DFT results

Within HSE06 hybrid DFT, hexagonal Cs2AgAuTe2 [P-6m2] is found to have an enthalpy of formation of -0.8 eV atom⁻¹.
rhombohedral Ba3La3YO9 [R3] was studied in DFT (PBEsol), where its enthalpy of formation equals -3.1 eV atom⁻¹.
CsCl-type VRu was studied in SCAN+rVV10, where its enthalpy of formation equals -0.3 eV atom⁻¹.
Within DFT (PBEsol), cubic LiAuTe [F-43m] is found to have an enthalpy of formation of -0.5 eV atom⁻¹.
cubic Nb2MoPt [Fm-3m] was studied in PET-OMAD-S (machine-learned potential), where its enthalpy of formation equals -0.2 eV atom⁻¹.
Within AM05, ScZrRuCu [F-43m] is found to have an enthalpy of formation of -0.4 eV atom⁻¹.
Within r2SCAN meta-GGA, trigonal SrMgAu2Sn2 [P-3m1] is found to have an enthalpy of formation of -0.6 eV atom⁻¹.
hexagonal Ca3NiAl3Si2 [P-62m] was studied in r2SCAN meta-GGA, where its enthalpy of formation equals -0.5 eV atom⁻¹.
trigonal Pd2PtIn3 [P-3m1] was studied in MS-B86bl, where its enthalpy of formation equals -0.5 eV atom⁻¹.
tetragonal PdCuIn4 [I422] was studied in DFT (PBEsol), where its enthalpy of formation equals -0.2 eV atom⁻¹.
Within HSE06 hybrid DFT, hexagonal KInO2 [P63/mmc] is found to have an enthalpy of formation of -1.6 eV atom⁻¹.
Within r2SCAN+SOC, BaLa2Zn3 [P4/mmm] (remark: doubtful: it includes the strain energy of another functional's geometry) is found to have an enthalpy of formation of -0.3 eV atom⁻¹.
Within r2SCAN+D3(BJ), rhombohedral Pd3Sn2S2 [R-3m] is found to have an enthalpy of formation of -0.5 eV atom⁻¹.
orthorhombic AgAsS [Pnma] was studied in r2SCAN+D4 (remark: doubtful: it includes the strain energy of another functional's geometry), where its enthalpy of formation equals -0.1 eV atom⁻¹.
cubic LiPbSb [F-43m] was studied in r2SCAN meta-GGA, where its enthalpy of formation equals -0.3 eV atom⁻¹.
monoclinic Cd2MgSTe2 [Cm] was studied in r2SCAN meta-GGA, where its enthalpy of formation equals -0.8 eV atom⁻¹.
Within WC, hexagonal MgAgZn [P-6m2] is found to have an enthalpy of formation of -0.1 eV atom⁻¹.
Within DFT (PBEsol), rhombohedral BePb3STe3 [R3m] is found to have an enthalpy of formation of -0.2 eV atom⁻¹.
Ni2AgSn [Cmcm] was studied in MACE-MPA-0 (machine-learned potential), where its enthalpy of formation equals 0.0 eV atom⁻¹.
monoclinic Cu2InScO4 [P2/m] was studied in DFT (PBEsol), where its enthalpy of formation equals -1.8 eV atom⁻¹.
trigonal ReWSe3Te [P3m1] was studied in HSE06+D3(BJ), where its enthalpy of formation equals -0.3 eV atom⁻¹.
Within DFT-LDA, trigonal AlGa3Se4F4 [P3m1] is found to have an enthalpy of formation of -1.6 eV atom⁻¹.
Within DFT-LDA, trigonal WVS3Se [P3m1] (remark: doubtful) is found to have an enthalpy of formation of -0.9 eV atom⁻¹.
Within HSE06 hybrid DFT, Ba2AlBiO6 [Fm-3m] is found to have an enthalpy of formation of -2.3 eV atom⁻¹.